Crystal & System & Method & Remark & O 1s BE (vs. E$_{vac}$ of the adsorbate-free surface, one-point calibration to experiment) [eV] & O 1s binding energy shift relative to the substrate peak [eV] \\
\hline
low-cristobalite SiO$_2$ (101) facet terminated by single silanols at 4.9/nm² & surface O atom (bonded to H and Si, and to Ta of the adsorbate; donating an H bond to O; 0.2 Å below the adsorbate-free surface's top heavy atom) beside intact adsorbed TaCl5, 0.61 nm⁻² coverage & PBEsol ΔSCF on r2SCAN+rVV10 geometries & its lab check passed, but had no case like this & 539.07 & 1.13 \\
hydroxylated m-HfO$_2$($\bar{1}$11) slab with 2.3 singly coordinated and 2.3 bridge-bonded OH groups per nm² of surface & surface O atom (bonded to 3 Hf, and to W of the adsorbate; 1.1 Å below the adsorbate-free surface's top heavy atom) beside the adsorbed product of the step O-H* + WF6 → O-WF5* + HF, 0.76 nm⁻² coverage & PBEsol ΔSCF on r2SCAN+rVV10 geometries & its lab check passed, but had no case like this; the product may have lower forms & 536.21 & 0.86 \\